| formula | space group | system | functional | result |
|---|---|---|---|---|
| orthorhombic AuZn2(101) slab | #62 | - | r2SCAN | γ_surf 0.82 J/m^2 |
| rhombohedral BaBi2O4 | #166 | - | HSE06+D3 | cell volume per atom 19.8 Å³/atom |
| TaSiAs | P4/nmm | spin-orbit: if heavy | the Boltzmann equation for a metal (r2SCAN, scaled by Ziman's formula, with PBEsol's spin-orbit correction) | phonon-limited resistivity at 77 K from the Ziman formula (r2SCAN, including any spin-orbit correction) 8.28 μΩ cm |
| CuCoO2 delafossite | - | - | r2SCAN | ion-clamped dielectric constant (r²SCAN) 10.44 |
| rhombohedral Zn4GeSiS4 | #160 | - | r2SCAN | computed band-gap energy 1.56 eV |
| orthorhombic BaSrSn | #62 | - | r2SCAN | rigidity modulus 16 GPa; Young's modulus 40 GPa |
| monoclinic Sr3LaTi4N8(001) slab | #11 | - | r2SCAN | WF 2.27 eV |
| cubic TiRuTe | #216 | - | HSE06, on the structure from r2SCAN+rVV10 | ε∞ (HSE06) 15.42 |